Calculated properties

AgGe₂BO₆ (space group C2/c) was studied in HSE06 hybrid DFT, where its calculated smallest direct band-gap energy Eg,dir equals 3.60 eV and its calculated SOC-corrected band gap equals 3.53 eV.

Within r2SCAN meta-GGA, Hf₂TaC₂ (space group C2/c) is found to have an average QTAIM atomic volume of Hf of 14.3 Å³, an average QTAIM atomic volume of Ta of 16.3 Å³ and an average QTAIM atomic volume of C of 13.2 Å³.

Cs₄Y₂O₄(O₂) (space group C2/m) was studied in r2SCAN meta-GGA, where its average electron effective mass equals 1.10 mₑ.

ScMgCoPt (space group F-43m) was studied in r2SCAN meta-GGA, where its Sc 3d orbital occupancy per atom equals 2.0, its mean energy of the filled scandium 3d states measured from the Fermi level equals -2.31 eV, its Co 3d orbital occupancy per atom equals 8.0, its mean energy of the filled cobalt 3d states measured from the Fermi level equals -1.64 eV, its Pt 5d orbital occupancy per atom equals 9.1 and its mean energy of the filled platinum 5d states measured from the Fermi level equals -3.65 eV.